{"formula": "InGaZnO4 in the amorphous phase", "case": "O atom (bonded to 4 Zn at 1.96 to 2.00 Å), melt-quench model no. 8, without defects", "xc": "DFT-r2SCAN", "remark": "such values missed their lab check; a learned potential made the glass", "C_Q (e²qQ/h) of ¹⁷O [MHz]": 1.60, "electric-field-gradient (EFG) asymmetry η": 0.72}